Simulation summary

isolated Lu⁰–Hf⁰ atom pair, lowest electronic state found, head-on collision, by centre-of-mass energy by scalar-relativistic LDA (remark: not checked against measurements; lacks spin-orbit coupling, which matters here) -> distance of closest approach at 1 eV 1.927 Å, distance of closest approach at 3 eV 1.829 Å, distance of closest approach at 10 eV 1.649 Å, distance of closest approach at 30 eV 1.437 Å, distance of closest approach at 100 eV 1.185 Å